First-principles data

Crystal  Space group  System  Theory  Remark  Formation enthalpy [eV]
GeSiTi2Zr2  P4mm  neutral antisite titanium on the zirconium sublattice (next to 1 Ge and 4 Si), 24-atom cell, chemical potentials of the pure elements  r²SCAN  -  0.71
AlLa9Sn2  P4/mmm  neutral antisite aluminum on the tin sublattice, 24-atom cell, chemical potentials of the pure elements  PBEsol  -  1.31
Pd2Se2Y7  Imm2  neutral vacant palladium site, 33-atom cell, chemical potentials of the pure elements  r²SCAN  -  2.75
Co3In2O8  C2/m  neutral In interstitial, 26-atom cell, from the pure elements  HSE06  doubtful: it includes the strain energy of another functional's geometry  -0.60
Cd6MgSe6Te  R3m  neutral antisite magnesium on the cadmium sublattice (site 5 of 6), 42-atom cell, chemical potentials of the pure elements  LDA  doubtful: it includes the strain energy of another functional's geometry  -1.32
HgS3Se3Zn5  Pmm2  neutral vacant selenium site (site 2 of 3), 24-atom cell, chemical potentials of the pure elements  optB88-vdW  doubtful: it includes the strain energy of another functional's geometry  2.78
Hf3Se4Te2  P3m1  neutral vacant selenium site (site 3 of 4), 36-atom cell, chemical potentials of the pure elements  TM  doubtful: it includes the strain energy of another functional's geometry  4.25
AsPt5Tl  P4/mmm  neutral vacant arsenic site, 28-atom cell, chemical potentials of the pure elements  LAK  doubtful: it includes the strain energy of another functional's geometry  2.12
AlCoRhZn  F-43m  neutral vacant zinc site, 32-atom cell, chemical potentials of the pure elements  SevenNet-l3i5 (machine-learned potential)  -  2.11
CdMg3O7Zn3  R3m  neutral antisite magnesium on the zinc sublattice (site 1 of 3), 42-atom cell, chemical potentials of the pure elements  GAM  doubtful: it includes the strain energy of another functional's geometry  -1.89
LaLuO2  R-3m  neutral vacant oxygen site, 28-atom cell, chemical potentials of the pure elements  PBEsol  -  6.36
Ir3Ti4  P-1  neutral vacant iridium site (site 3 of 3), supercell of 28 atoms, under titanium-rich conditions  LDA  doubtful: it includes the strain energy of another functional's geometry  0.92
Ge4N8SiSn  F-43m  neutral antisite silicon on the germanium sublattice, 28-atom cell, chemical potentials of the pure elements  SevenNet-0+D3(BJ) (machine-learned potential)  -  -2.03
AlPd3  P4/mbm  neutral antisite aluminum on the palladium sublattice (12-fold site), supercell of 32 atoms, under palladium-rich conditions  r2SCAN+SOC  doubtful: it includes the strain energy of another functional's geometry  1.51
WMo3S4Te4  P-6m2  neutral S-on-Te antisite (site 2 of 2), 48-atom cell, from the pure elements  BEEF-vdW  doubtful: it includes the strain energy of another functional's geometry  -1.41
AlBr4  P-1  neutral Li interstitial, 30-atom cell, from the pure elements  mBEEF  doubtful: it includes the strain energy of another functional's geometry  -1.97
As2BiLa6P3  P-1  neutral arsenic self-interstitial, 36-atom cell, chemical potentials of the pure elements  PBEsol  -  1.17
Al5As3GaP3  Pm  neutral antisite gallium on the aluminum sublattice (site 2 of 5), 24-atom cell, chemical potentials of the pure elements  LDA  doubtful: it includes the strain energy of another functional's geometry  0.36
AgAs2AuBa2  P-6m2  neutral vacant gold site, 24-atom cell, chemical potentials of the pure elements  revTPSS  doubtful: it includes the strain energy of another functional's geometry  0.68
PdRuSi4  R-3m  neutral vacant ruthenium site, 24-atom cell, chemical potentials of the pure elements  OFR2  doubtful: it includes the strain energy of another functional's geometry  1.74
OY  R-3m  neutral vacant oxygen site, supercell of 28 atoms, under yttrium-rich conditions  r2SCAN+D3(BJ)-ATM  -  0.67
NaSrRhF6  P312  neutral F vacancy, 27-atom cell, from the pure elements  r2SCAN+D3(BJ)  -  4.51
Br2V  P-3m1  neutral interstitial helium atom, supercell of 27 atoms, under vanadium-rich conditions  HSE06+D3(BJ)  not the ground state; doubtful: it includes the strain energy of another functional's geometry  0.36
Mo3Ta2Ti  P4/mmm  neutral vacant molybdenum site (next to 8 Ta), 24-atom cell, chemical potentials of the pure elements  r²SCAN  -  3.27